* SZn (F-43m), 1/2[1-10](111) slip, shuffle-set slip, 2×10²⁰ valence-band holes per cubic centimeter: HSE06 on r2SCAN geometries (remark: not checked against measurements) unstable stacking fault energy (relaxed only along the normal) 947 mJ/m²
* GaP (F-43m), 1/2[1-10](111) slip, shuffle-set slip, 10×10²⁰ conduction electrons per cubic centimeter: HSE06 on r2SCAN geometries (remark: not checked against measurements) unstable stacking fault energy (also relaxed sideways) 1083 mJ/m²
* Ag (Fm-3m), slip by 1/6[11-2] on (111): PBEsol on r2SCAN geometries (remark: not checked against measurements) unstable stacking fault energy (relaxed only along the normal) 121 mJ/m², fault energy after the whole slip (relaxed only along the normal) 26.0 mJ/m²
* AlN (P63mc), 1/3[-12-10](10-10) slip, interplanar spacing 1.79 Å at the slip plane, free-electron concentration 10×10²⁰ cm⁻³: HSE06 on r2SCAN geometries (remark: not checked against measurements) unstable stacking fault energy (relaxed only along the normal) 2645 mJ/m²
* Sc (P63/mmc), 1/3[1-100](0001) slip: LDA on r2SCAN geometries (remark: not checked against measurements) unstable stacking fault energy (relaxed only along the normal) 229 mJ/m², fault energy after the whole slip (relaxed only along the normal) 147 mJ/m²
* GaNi (Pm-3m), glide by [001] on the (110) slip plane: PBEsol on r2SCAN geometries (remark: not checked against measurements) unstable stacking fault energy (also relaxed sideways) 368 mJ/m²
* MoSi2 (I4/mmm), glide by [100] on the (010) slip plane, cut between adjacent atomic planes with a spacing of 1.60 Å: RPBE on r2SCAN geometries (remark: not checked against measurements) unstable stacking fault energy (also relaxed sideways) 2061 mJ/m²
* InP (F-43m), 1/6[11-2](111) slip, glide-set plane: PBEsol on r2SCAN geometries (remark: not checked against measurements) unstable stacking fault energy (relaxed only along the normal) 1105 mJ/m², fault energy after the whole slip (relaxed only along the normal) 23.1 mJ/m²
* CSi (F-43m), 1/2[1-10](110) slip: PBEsol on r2SCAN geometries (remark: not checked against measurements) unstable stacking fault energy (relaxed only along the normal) 4879 mJ/m²
* AlAs (F-43m), 1/2[1-10](111) slip, shuffle-set slip, 10×10²⁰ valence-band holes per cubic centimeter: PBEsol on r2SCAN geometries (remark: not checked against measurements) unstable stacking fault energy (relaxed only along the normal) 945 mJ/m²
* GaSb (F-43m), 1/2[1-10](111) slip, shuffle-set slip, 2×10²⁰ valence-band holes per cubic centimeter: HSE06 on r2SCAN geometries (remark: not checked against measurements; the cell has little or no gap) unstable stacking fault energy (also relaxed sideways) 1011 mJ/m²
* C (Fd-3m), 1/6[11-2](111) slip, glide-set plane: LDA on r2SCAN geometries (remark: not checked against measurements) unstable stacking fault energy (relaxed only along the normal) 5782 mJ/m², fault energy after the whole slip (relaxed only along the normal) 270 mJ/m²
* Ni3Si (Pm-3m), slip by 1/2[1-10] on (111), between atomic planes 2.00 Å apart: PBEsol on r2SCAN geometries (remark: not checked against measurements) unstable stacking fault energy (relaxed only along the normal) 1073 mJ/m², fault energy after the whole slip (relaxed only along the normal) 702 mJ/m²
* AuSn (P63/mmc), slip by 1/3[2-1-10] on (01-11), between atomic planes 1.30 Å apart: PBEsol on r2SCAN geometries (remark: not checked against measurements) unstable stacking fault energy (also relaxed sideways) 367 mJ/m²
* Si2Ti (Fddd), 1/2[1-10](001) slip, 2.13 Å gap between the atomic planes sheared past each other, unit cell with b < a < c: RPBE on r2SCAN geometries (remark: not checked against measurements) unstable stacking fault energy (relaxed only along the normal) 1313 mJ/m²
* InAs (F-43m), slip by 1/2[1-10] on (111), in the shuffle set, with 2×10²⁰ free holes per cm³: LDA on r2SCAN geometries (remark: not checked against measurements) unstable stacking fault energy (relaxed only along the normal) 778 mJ/m²
* V (Im-3m), 1/2[1-11](110) slip: DFT (r2SCAN) (remark: not checked against measurements) unstable stacking fault energy (relaxed only along the normal) 714 mJ/m², fraction of the slip at the energy's maximum (relaxed only along the normal) 0.5, greatest restoring stress (relaxed only along the normal) 8.54 GPa
* AlSb (F-43m), slip by 1/6[11-2] on (111), in the glide set, with 2×10²⁰ free electrons per cm³: DFT (r2SCAN) (remark: not checked against measurements) unstable stacking fault energy (relaxed only along the normal) 1123 mJ/m², fraction of the slip at the energy's maximum (relaxed only along the normal) 0.5, greatest restoring stress (relaxed only along the normal) 14.71 GPa, fault energy after the whole slip (relaxed only along the normal) 27.6 mJ/m²
* Pd (Fm-3m), 1/6[11-2](111) slip, εxx = εyy = −2%, with x and y in the plane: RPBE on r2SCAN geometries (remark: not checked against measurements) unstable stacking fault energy (relaxed only along the normal) 169 mJ/m², fault energy after the whole slip (relaxed only along the normal) 111 mJ/m²
* NiSi2 (Fm-3m), 1/2[1-10](111) slip, cut at d = 1.56 Å, normal strain ε⊥ = +3% (tension positive), with the work term of the constant normal stress included: DFT (r2SCAN) (remark: not checked against measurements) unstable stacking fault energy (relaxed only along the normal) 648 mJ/m², fraction of the slip at the energy's maximum (relaxed only along the normal) 0.29, greatest restoring stress (relaxed only along the normal) 10.42 GPa
* AsGa (F-43m), 1/2[1-10](111) slip, shuffle-set slip, 2×10²⁰ conduction electrons per cubic centimeter: DFT (r2SCAN) (remark: not checked against measurements) unstable stacking fault energy (relaxed only along the normal) 1282 mJ/m², fraction of the slip at the energy's maximum (relaxed only along the normal) 0.5, greatest restoring stress (relaxed only along the normal) 10.57 GPa
* AlTi (P4/mmm), 1/2[1-10](111) slip, in-plane biaxial strain of +2% (positive = tensile): DFT (r2SCAN) (remark: not checked against measurements; a lower, probably false magnetic state was set aside; the true top may lie between two points) unstable stacking fault energy (also relaxed sideways) 561 mJ/m², fraction of the slip at the energy's maximum (also relaxed sideways) 0.68
* ZnTe (F-43m), slip by 1/6[11-2] on (111), in the glide set, under 2% tensile biaxial strain in the plane: HSE06 on r2SCAN geometries (remark: not checked against measurements) unstable stacking fault energy (relaxed only along the normal) 552 mJ/m², fault energy after the whole slip (relaxed only along the normal) 25.1 mJ/m²
* InN (P63mc), 1/3[-12-10](10-10) slip, glide-plane interlayer distance 2.01 Å, compressed 3% perpendicular to the slip plane, enthalpy at that constant normal stress: PBEsol on r2SCAN geometries (remark: not checked against measurements) unstable stacking fault energy (relaxed only along the normal) 1484 mJ/m²
* In (I4/mmm), glide by [010] on the (001) slip plane: LDA on r2SCAN geometries (remark: not checked against measurements) unstable stacking fault energy (relaxed only along the normal) 44.5 mJ/m²
* GaN (P63mc), 1/3[-12-10](10-10) slip, cut at d = 1.86 Å, normal strain ε⊥ = +3% (tension positive), with the work term of the constant normal stress included: HSE06 on r2SCAN geometries (remark: not checked against measurements) unstable stacking fault energy (relaxed only along the normal) 2386 mJ/m²
* Hf (P63/mmc), slip by 1/3[1-100] on (0001), under 3% tensile strain along the plane's normal, counting the work against that constant stress: DFT (r2SCAN) (remark: not checked against measurements; this method probably overstates the magnetism) unstable stacking fault energy (relaxed only along the normal) 435 mJ/m², fraction of the slip at the energy's maximum (relaxed only along the normal) 0.7, greatest restoring stress (relaxed only along the normal) 5.89 GPa, fault energy after the whole slip (relaxed only along the normal) 284 mJ/m²
* CdS (F-43m), 1/2[110](001) slip, cut between adjacent atomic planes with a spacing of 1.47 Å: PBEsol on r2SCAN geometries (remark: not checked against measurements) unstable stacking fault energy (also relaxed sideways) 1144 mJ/m²
* PbSe (Fm-3m), 1/2[1-10](111) slip: DFT (r2SCAN) (remark: not checked against measurements; the crystal is soft or unstable, so it depends on the cell's height) unstable stacking fault energy (also relaxed sideways) 294 mJ/m², fraction of the slip at the energy's maximum (also relaxed sideways) 0.38
* SeZn (F-43m), 1/2[1-10](111) slip, shuffle-set slip, 10×10²⁰ valence-band holes per cubic centimeter: HSE06 on r2SCAN geometries (remark: not checked against measurements) unstable stacking fault energy (also relaxed sideways) 716 mJ/m²
* Os (P63/mmc), slip by 1/3[-12-10] on (10-10), under 2% tensile biaxial strain in the plane: RPBE on r2SCAN geometries (remark: not checked against measurements) unstable stacking fault energy (relaxed only along the normal) 1555 mJ/m²
* CdTe (F-43m), 1/2[1-10](111) slip, on the shuffle plane: HSE06 on r2SCAN geometries (remark: not checked against measurements) unstable stacking fault energy (also relaxed sideways) 447 mJ/m²